With RPBE ΔSCF on r2SCAN+rVV10 geometries, we obtain for a surface Co atom (bonded to 9 Co, and to Al and Cl of the adsorbate; 0.1 Å above the adsorbate-free surface's top heavy atom) beside the adsorbed product of the step AlCl3 → AlCl2* + Cl* on clean (0001) surface of cobalt (coverage = 1.19/nm2) (remark: its lab check passed, but had no case like this; its calibration, in a metal, may not carry over; the product may have lower forms; about the mean of a spin-split line) a Co 2p3/2 BE (vs. EF, one-point calibration to experiment) of 778.08 eV.
Calculations on a Co atom (in C5H5Co; bonded to 5 C, and to 4 Al of the surface) of the adsorbed product of the step CoCp2 → Co(C5H5)* + C5H5* on clean (111) surface of aluminum (coverage = 0.91/nm2) with RPBE ΔSCF on r2SCAN+rVV10 geometries (remark: its lab check passed, but had no case like this; its calibration, in a metal, may not carry over; the product may have lower forms; less sure for a transition metal in a compound) yield a Co 2p3/2 BE (vs. EF, one-point calibration to experiment) of 778.52 eV.
Calculations on a Co atom (bonded to 4 C and Co, and to N and Si of the surface) of intact adsorbed dicobalt hexacarbonyl tert-butylacetylene on adsorbate-free β-Si3N4(0001) (coverage = 0.67/nm2) with HSE06 ΔSCF on r2SCAN+rVV10 geometries (remark: its lab check passed, but had no case like this; the surface is metastable, as it has a lower form; partly dissociated, with a bond stretched by over 18%; its calibration, in a metal, may not carry over; at best metastable, as a reacted form is lower; a bond of the surface opens; less sure for a transition metal in a compound) yield a binding energy Eb of the cobalt 2p3/2 level with respect to the vacuum level of the surface without adsorbates (calibrated to one measured line) of 785.56 eV.